free-standing ZrO2 slab (parent phase: tetragonal P42/nmc, orientation: (112), cation layers: 8), uncapped and unpassivated, modeled in a 2×1 cell, hkl referred to a 3.6 × 3.6 × 5.2 Å unit cell
functional: PBEsol on r2SCAN+rVV10 geometries
remark: not checked against measurements; it may have no barrier to the lower form; only metastable
surface energy γ (mean of both faces): 1.56 J m-2
E − E(bulk monoclinic P21/c): 529.6 meV per cation
size of the vacuum-level shift from one face to the other: 0.00 eV

a free-standing (112) film of 8 cation layers cut from tetragonal (P42/nmc) Hf0.5Zr0.5O2, indexed on a 3.6 × 3.6 × 5.2 Å cell, Hf and Zr in alternate planes, 2×1 cell, bare
functional: r2SCAN on r2SCAN+rVV10 geometries
remark: not checked against measurements; it may have no barrier to the lower form; only metastable
surface energy γ (mean of both faces): 1.73 J m-2
E − E(bulk monoclinic P21/c): 608.0 meV per cation
size of the vacuum-level shift from one face to the other: 0.00 eV

free-standing cubic (P-43m) HfO2(111) slab with 4 cation layers, symmetry-restricted, without adsorbates
functional: PBEsol on r2SCAN+rVV10 geometries
remark: not checked against measurements; keeps its phase only while its symmetry is held
surface energy γ (mean of both faces): 1.18 J m-2
E − E(bulk monoclinic P21/c): 562.9 meV per cation
size of the vacuum-level shift from one face to the other: 0.05 eV

cubic Al3Sc (211) surface (Pm-3m), outer planes as cut: Al2/AlSc/Al2/AlSc at depths of 0.0/0.8/1.7/2.5 Å
functional: rev-vdW-DF2
remark: not checked against measurements
surface energy γ (at mid-range chemical potentials): 1.57 J m-2
surface energy γ (Al-poor limit): 1.65 J m-2
surface energy γ (Al-rich limit): 1.49 J m-2

orthorhombic NiSi (011) surface (Pnma), outer planes as cut: Si2/Ni2/Ni2/Si2 at depths of 0.0/0.8/1.1/1.9 Å, axes: 5.2 × 3.4 × 5.6 Å
functional: RPBE//rev-vdW-DF2
remark: not checked against measurements
surface energy γ: 1.41 J m-2

cubic RuAl (Pm-3m), (3 -1 1) facet, unreconstructed, vicinal to Al-ended (100), second lowest-energy edge termination in PBEsol at midway chemical potentials, whose least coordinated atom is Al with 4 neighbours, with 1 more Al atom per period than the crystal and its terraces would have
functional: LDA on rescaled PBEsol geometries
remark: not checked against measurements
surface energy γ (chemical potentials midway between the pure elements' limits): 2.30 J m-2

free-standing θ-Al2O3(100) slab (C2/m) with 6 cation layers, indexed with a = 11.8 Å, b = 2.9 Å, c = 5.6 Å, (2×1) slab, each surface with 5 adsorbed H2O per 33 Å²
functional: LDA on r2SCAN+rVV10 geometries
remark: the same calculation in r2SCAN+rVV10 missed its lab check
surface energy γ (mean of both faces, relative to the crystal and free H2O at 0 K): -1.79 J m-2
integral adsorption energy per H2O, starting from the uncovered film (negative for exothermic uptake): -1.100 eV

Pbcn GeO2 (100) slab model (α-PbO2 prototype, 8 cation layers, no substrate), indices defined for lattice constants 4.3, 5.3, 4.8 Å, nothing adsorbed
functional: PBEsol on r2SCAN+rVV10 geometries
remark: not checked against measurements
surface energy γ (mean of both faces): 1.63 J m-2
excess energy over the rutile-type (P42/mnm) bulk crystal: 421.7 meV per cation
E_bulk(parent crystal) − E_bulk(rutile, P42/mnm): 98.0 meV per cation
size of the vacuum-level shift from one face to the other: 0.00 eV

Rh (Fm-3m), (354) surface, unreconstructed, vicinal to (111)
functional: LDA on rescaled PBEsol geometries
remark: not checked against measurements
surface energy γ: 2.94 J m-2

CoSi2 (221) surface, fluorite-type, no reconstruction, stepped surface with (111) terraces ending in a full Si-Co-Si layer, edge termination ranked third in stability by PBEsol at the midpoint of the chemical potential range, minimum coordination number 4 (on Co), Si-deficient by 1 atom per period with respect to the crystal and its terraces
functional: DFT-PBEsol
remark: not checked against measurements
surface energy γ (chemical potentials midway between the pure elements' limits): 2.28 J m-2

freestanding 6-cation-layer (100) slab cleaved from bulk C2/m β-Ga2O3, indices defined for lattice constants 12.2, 3.0, 5.8 Å, nothing adsorbed
functional: PBEsol in Quantum ESPRESSO on r2SCAN+rVV10 geometries
remark: not checked against measurements
surface energy γ (mean of both faces): 0.60 J m-2

10-cation-layer free-standing (110) slab of NaCl-type MgO (Fm-3m), 2×2 in-plane cell, uptake of 7 H2O per face per 50 Å²
functional: PBEsol on r2SCAN+rVV10 geometries
remark: the same calculation in r2SCAN+rVV10 missed its lab check
surface energy γ (mean of both faces, relative to the crystal and free H2O at 0 K): -1.11 J m-2
integral adsorption energy per H2O, starting from the uncovered film (negative for exothermic uptake): -1.538 eV

hexagonal Ru (11-28) surface (P63/mmc), unreconstructed (0001) vicinal
functional: r2SCAN+rVV10 on rescaled PBEsol geometries
remark: not checked against measurements; run without spin, though a magnetic state lies lower
surface energy γ: 3.69 J m-2

ZrAl3 (I4/mmm), (001) surface, outer planes as cut: Al2/Zr/Al/Al2 at depths of 0.0/2.1/2.2/4.3 Å, axes: 4.0 × 4.0 × 17.3 Å
functional: optB88-vdW//rev-vdW-DF2
remark: not checked against measurements
surface energy γ (at mid-range chemical potentials): 1.50 J m-2

orthorhombic RhSi (100) surface (Pnma), outer planes as cut: Si/Si/Rh/Rh at depths of 0.0/0.7/1.7/1.8 Å, axes: 5.6 × 3.1 × 6.4 Å
functional: r2SCAN+rVV10//rev-vdW-DF2
remark: not checked against measurements
surface energy γ (at mid-range chemical potentials): 2.78 J m-2

free-standing rutile (P42/mnm) TiO2(001) slab with 10 cation layers, bare surfaces
functional: LDA on r2SCAN+rVV10 geometries
remark: not checked against measurements
surface energy γ (mean of both faces): 1.59 J m-2
size of the vacuum-level shift from one face to the other: 0.01 eV